DFT results

InGaTe2 (space group P-6m2) was studied in PBE+D3(BJ), where its VRH shear modulus G equals 15.16 GPa, its E_VRH equals 37.85 GPa, its elastic constant C11 equals 60.05 GPa, its elastic constant C12 equals 18.12 GPa and its elastic constant C13 equals 11.88 GPa.
Within PET-OMat-S (machine-learned potential), diamond cubic Si (space group Fd-3m) is found to have a VRH shear modulus G of 59.82 GPa, an E_VRH of 145.8 GPa, a relative total energy (C2/m phase taken as zero) of -71.63 meV per atom, a Poisson's ratio from the Hill-averaged bulk and shear moduli of 0.218, a theoretical Vickers hardness (H_v, empirical model) of 9.032 GPa and an aggregate compressional wave velocity V_P of 8.528 km/s. Experimentally, it has a shear modulus of 66.6 GPa (isotropic aggregate from single-crystal elastic constants), a Young's modulus of 165 GPa (single crystal, whisker), a Poisson's ratio of 0.28 (298 K), a microindentation hardness of 1150 kgf/mm² and a longitudinal speed of sound of 9 km/s (293 K).